formula & symmetry & case & method & maximum first-shell Ce–neighbour separation r_max [Å] & strain component in the direction normal to (001) [%] \\
\hline
CeNi4Si & Cmmm, no. 65 & +0.75% equibiaxial strain in (001) & GGA-PBE & 3.248 & -0.626 \\